Crystal	Symmetry	Case	Method	Remark	Result
La3Nb0.5Sb0.5O7	Cmcm	random alloy	hybrid DFT (HSE06)	The cell didn't keep the structure that is given, since the atoms of one kind of site moved 0.12 Å together, so its values are those of a distorted form	computed band gap 4.59 eV
cubic AlSb	-	C_{Sb} center	hybrid DFT (HSE06)	-	(-1/0) acceptor level above the valence band 0.06 eV; (-1/0) acceptor level below the conduction band 1.71 eV
(1 1 3) Cu₂ZnSiSe₂S₂ surface	Fmm2	terminated by Se over Si, from the bulk band edges	DFT (r2SCAN)	-	ionization potential (IP) 5.14 eV
zinc blende CdTe	-	(V_{Te}–Hᵢ) defect complex	DFT (r2SCAN)	-	(+1/+3) transition level above the valence band -0.25 eV; (-1/+1) transition level above the valence band 1.11 eV
(01-12) Ba₂La₂ZnW₂O₁₂ surface	R-3	terminated by O over La, from the bulk band edges	DFT (r2SCAN)	-	ionization potential (IP) 5.34 eV
LiInW2O8	C2/c	(010) surface, ending in 4 O over In, from the bulk band edges	DFT (r2SCAN)	-	ionization potential (IP) 7.57 eV
Fe₀.₂₅Zn₀.₇₅V₂O₄	I4₁/a	random substitutional alloy	r²SCAN+U	-	average volume per atom 10.7 Å³ per atom
(2 0 -1) Sc₅AsTe₅ surface	C2/m	terminated by Sc₃AsTe₂ over Sc	r²SCAN+rVV10	-	vacuum work function 3.59 eV
(0 0 1) Bi₂B₈O₁₅ surface	P-1	terminated by O over BiB₂O₂	DFT (r2SCAN)	-	unoccupied surface-state depth (Ec − Ess) 0.75 eV; average surface stress (fxx + fyy)/2 (positive in tension) -0.4 N/m
Fe2AlGe	P4/mmm	(100) surface, ending in FeAl over FeGe and, on the other side, ending in FeGe over FeAl	DFT (r2SCAN)	-	mean surface excess energy per unit area 1.40 J m⁻²; mean surface stress (fxx + fyy)/2 (tension positive) 2.0 N/m
(1 1 0) BaRuZn₂Ga surface	P4/mmm	terminated by half a plane of Zn over BaRuGa	DFT (r2SCAN)	-	vacuum work function 3.53 eV
Y₄Ti₃GeO₁₄	R-3m	V_{Y} center, site at 0 0 0, multiplicity 3, Wyckoff letter a	hybrid DFT (HSE06)	-	(0/+3) transition level above the valence band 0.82 eV; (0/+3) transition level below the conduction band 3.67 eV
(0 0 1) MgAl₂ surface	I4₁/amd	terminated by MgAl over 2 Al	DFT (r2SCAN)	-	average surface stress (fxx + fyy)/2 (positive in tension) 1.8 N/m
Zr5Ga3	P63/mcm	(10-11) surface, ending in half a plane of Zr over Ga, Zr, ZrGa, Zr, Ga and 2 Zr	DFT (r2SCAN)	-	vacuum work function 3.52 eV
(0 0 1) Mg₄W₂O₉ surface	C2/c	terminated by Mg over 3 O	r²SCAN+U	-	offset of occupied surface levels above the VB edge 0.11 eV; average surface stress (fxx + fyy)/2 (positive in tension) -2.5 N/m
C₄H₈ClCuOS	P2₁/c	-	r²SCAN+rVV10	-	exfoliation energy 15.3 meV/Å²; energy cost per atom of exfoliating a layer 17 meV per atom; monolayer ionization energy 5.12 eV; monolayer electron affinity 1.65 eV; layer thickness between outermost atomic planes 9.02 Å
(0001) In₆MoO₁₂ surface	R-3	terminated by 3 O over 3 O and 3 In, from the bulk band edges	hybrid DFT (HSE06)	-	ionization potential (IP) 8.00 eV
delafossite CuGaO2	R-3m	O vacancy	DD-RSH-CAM	further charges may be stable	(+1/+2) double donor level above the valence band 0.68 eV; (+1/+2) double donor level below the conduction band 2.50 eV; (0/+1) donor level above the valence band 1.34 eV; (0/+1) donor level below the conduction band 1.83 eV
Y₂FeCo	R3m	-	r²SCAN+rVV10	-	magnetization M 0.00 μ_B/atom
ordered Mg₀.₇₅Zn₀.₂₅O	P-43m	Li_{Zn} center, at the allowed chemical potentials that minimize its formation energy	r²SCAN with HSE06 band edges	further charges may be stable	ΔHf (EF = E_VBM + Eg/2) 1.13 eV
Pd7P3	R-3	(11-20) surface, ending in 2 Pd over P	DFT (r2SCAN)	-	vacuum work function 4.94 eV
ivsite (Na₃(HSO₄)(SO₄))	-	(0 0 1)-oriented surface, terminated by O over Na (out of NaO), O (out of NaO) and SO	DFT (r2SCAN)	-	average surface stress (fxx + fyy)/2 (positive in tension) 0.1 N/m
BaGaAlSe4	P4/nbm	(100) surface, ending in 2 Se over BaGaAl, from the bulk band edges	r²SCAN+rVV10	-	ionization potential (IP) 6.22 eV
Sr₂Bi₂Ti₂OF₂	I4/mmm	dilute N_{O} center	DFT (r2SCAN)	with a chemical potential of -5.67 eV for the replaced atom	solution energy relative to the elemental solute -3.21 eV
(11-20) Ca₃Ir(CN)₃ surface	P6₃/m	terminated by N (out of CN) over Ca (out of CaC), N, C (out of CaC), Ca, C (out of CN) and CaN, from the bulk band edges	hybrid DFT (HSE06)	-	ionization potential (IP) 3.49 eV
monoclinic ZrO₂	-	V_{Zr}-mediated Ge_{Zr} diffusion, q=-4	DFT (r2SCAN)	this method missed its lab check	migration energy along the [0 0 1] direction 2.57 eV
ErGa	Cmcm	(110) surface, ending in Er over Ga	DFT (r2SCAN)	-	Er surface-atom displacement along the outward normal, referenced to the slab center -0.31 Å
(0 0 1) Sr₃Pd₂Sn₄ surface	C2/m	terminated by Pd over Sn	DFT (r2SCAN)	-	vacuum work function 3.86 eV
Co₀.₇₅Mn₀.₂₅Sn₂	I4/mcm	random substitutional alloy	DFT (r2SCAN)	-	average magnitude of the local Co spin moment (atomic spheres) 0.92 μB; average magnitude of the local Mn spin moment (atomic spheres) 3.38 μB
(10-11) Co₃GaGe₂ surface	P6/mmm	terminated by Ge over CoGa	DFT (r2SCAN)	-	vacuum work function 4.78 eV
orthorhombic LiInSe₂	-	Seᵢ center	DD-RSH-CAM	-	(+1/+2) double donor level above the valence band 0.79 eV; (+1/+2) double donor level below the conduction band 2.51 eV; (0/+1) donor level above the valence band 0.88 eV; (0/+1) donor level below the conduction band 2.43 eV; (-2/0) transition level above the valence band 2.99 eV; (-2/0) transition level below the conduction band 0.32 eV
Ge₀.₃₇₁Cd₀.₆₂₉Te	F-43m	random substitutional alloy	r²SCAN+rVV10	The cell didn't keep the structure that is given, since its atoms moved up to 1.2 Å from their sites and it was strained by 14%, so its values are those of a distorted form	E_f -0.23 eV/atom